First-principles data

ZnIn4P4S (R3m), electrons in the conduction band; r²SCAN + SOC; peak τ-scaled power factor σS²/τ at room temperature: 1.3 ×10¹⁰ W/(m K² s); peak τ-scaled power factor σS²/τ at 600 K: 3.4 ×10¹⁰ W/(m K² s); peak τ-scaled power factor σS²/τ at 900 K: 6.7 ×10¹⁰ W/(m K² s)
SnTeSe4 (C2/m); r²SCAN and r²SCAN+rVV10; max. polar LO freq.: 248 cm^-1